At the DFT-LDA level, a neutral S-on-Pb antisite defect in ordered PbSnS₁.₅Te₀.₅ (P1̄, triclinic) (32-atom cell) shows a calculated maximum gap around the Fermi energy of 0.358 eV and a calculated energy gap between occupied and unoccupied states of 0.358 eV.